formula, symmetry, case, theory, remark, result
alpha-stannous oxide, P4/nmm, magnesium interstitial, r2SCAN+rVV10, -, "distance from the Mg atom to its nearest neighbour, O (charge +2) 1.97 Å"
hexagonal germania, -, magnesium replacing germanium, DD-RSH-CAM, this charge state isn't settled, "distance from the Mg atom to its nearest neighbour, O (charge -2) 1.89 Å; displacement of the Mg atom from the lattice site (charge -2) 0.14 Å"
corundum-type gallium(III) oxide, -, magnesium interstitial, HSE06, -, "distance from the Mg atom to its nearest neighbour, O (charge +2) 2.00 Å"
ferroelectric LN, R3c, magnesium replacing niobium, HSE06, this charge state isn't settled, "distance from the Mg atom to its nearest neighbour, O (charge +3) 1.88 Å; displacement of the Mg atom from the lattice site (charge +3) 0.69 Å"
tetragonal BTO, P4mm, magnesium interstitial, DD-RSH-CAM, the perfect host is probably unstable at 0 K, "distance from the Mg atom to its nearest neighbour, O (charge +2) 1.91 Å; distance from the Mg atom to its nearest neighbour, O (charge +1) 1.90 Å"
YAG (Y3Al5O12), Ia-3d, interstitial Mg, r²SCAN, this charge state isn't settled, "distance from the Mg atom to its nearest neighbour, O (charge +1) 1.84 Å"
sinoite (disilicon dinitride oxide), -, magnesium replacing silicon, r²SCAN, this charge state isn't settled, "distance from the Mg atom to its nearest neighbour, O (charge +4) 1.89 Å; displacement of the Mg atom from the lattice site (charge +4) 3.08 Å; distance from the Mg atom to its nearest neighbour, O (charge +2) 1.89 Å; displacement of the Mg atom from the lattice site (charge +2) 3.18 Å; distance from the Mg atom to its nearest neighbour, O (charge 0) 1.80 Å; displacement of the Mg atom from the lattice site (charge 0) 0.26 Å"
Dy2O3, Ia-3, interstitial Mg, DD-RSH-CAM, this charge state isn't settled, "distance from the Mg atom to its nearest neighbour, O (charge +2) 2.14 Å; distance from the Mg atom to its nearest neighbour, O (charge -1) 2.06 Å"
LiNbO3-type lithium tantalate, -, magnesium interstitial, HSE06, the guest may have taken a host atom's site, "distance from the Mg atom to its nearest neighbour, O (charge +2) 2.02 Å; distance from the Mg atom to its nearest neighbour, O (charge +1) 2.02 Å"
wurtzite BeO, P63mc, interstitial Mg, DD-RSH-CAM, -, "distance from the Mg atom to its nearest neighbour, O (charge +2) 1.86 Å"
zircon-type hafnium orthosilicate, -, magnesium replacing hafnium, DD-RSH-CAM, this charge state isn't settled, "distance from the Mg atom to its nearest neighbour, O (charge +2) 1.86 Å; displacement of the Mg atom from the lattice site (charge +2) 0.53 Å; distance from the Mg atom to its nearest neighbour, O (charge 0) 2.00 Å; displacement of the Mg atom from the lattice site (charge 0) 0.33 Å; distance from the Mg atom to its nearest neighbour, O (charge -2) 2.14 Å; displacement of the Mg atom from the lattice site (charge -2) 0.00 Å"
cubic Sc2O3, Ia-3, interstitial Mg, r²SCAN, this charge state isn't settled, "distance from the Mg atom to its nearest neighbour, O (charge -2) 2.01 Å; distance from the Mg atom to its nearest neighbour, O (charge -3) 2.00 Å; distance from the Mg atom to its nearest neighbour, O (charge -4) 2.00 Å"
bixbyite yttria, -, magnesium interstitial, DD-RSH-CAM, -, "distance from the Mg atom to its nearest neighbour, O (charge +2) 1.89 Å; distance from the Mg atom to its nearest neighbour, O (charge +1) 1.87 Å; distance from the Mg atom to its nearest neighbour, O (charge 0) 1.86 Å"
cuprite (copper(I) oxide), -, magnesium interstitial, r²SCAN, this charge state isn't settled, "distance from the Mg atom to its nearest neighbour, O (charge +2) 1.96 Å; distance from the Mg atom to its nearest neighbour, O (charge +1) 1.99 Å; distance from the Mg atom to its nearest neighbour, O (charge 0) 1.98 Å"
HfZrO4, P21, "Mg on Hf's site, an ordered alloy", DD-RSH-CAM, -, "distance from the Mg atom to its nearest neighbour, O (charge +2) 1.99 Å; displacement of the Mg atom from the lattice site (charge +2) 0.38 Å; distance from the Mg atom to its nearest neighbour, O (charge 0) 1.97 Å; displacement of the Mg atom from the lattice site (charge 0) 0.31 Å; distance from the Mg atom to its nearest neighbour, O (charge -2) 2.06 Å; displacement of the Mg atom from the lattice site (charge -2) 0.12 Å"
HfO2, P42/nmc, interstitial Mg, r²SCAN, this charge state isn't settled, "distance from the Mg atom to its nearest neighbour, O (charge +2) 1.99 Å; distance from the Mg atom to its nearest neighbour, O (charge 0) 1.96 Å"